N2H4 adsorbed on Mo(110) precovered with 1.7 (CH3)3CN per nm², 1.75 nm² cell by RPBE//rev-vdW-DF2 (remark: the same calculation in rev-vdW-DF2 missed its lab check on clean surfaces; the clean surface's cell may differ in width) => change in E_ads with respect to the pristine surface (positive = less strongly bound) 0.13 eV
SiH3 coadsorbed with acac on Ru(0001) (acac preadsorbed at 2.5 nm⁻²), 1.59 nm² cell, acac: acetylacetonate by r2SCAN+rVV10//rev-vdW-DF2 (remark: the same calculation in rev-vdW-DF2 missed its lab check on clean surfaces; the clean surface's cell may differ in width) => change in E_ads with respect to the pristine surface (positive = less strongly bound) 0.48 eV